Simulation summary

Task: estimate the r²SCAN+rVV10 result for TiSiTe (space group P4/nmm, tetragonal).
Answer: ε_1 at 633 nm 9.3 and imaginary relative permittivity (2nk) at 633 nm 17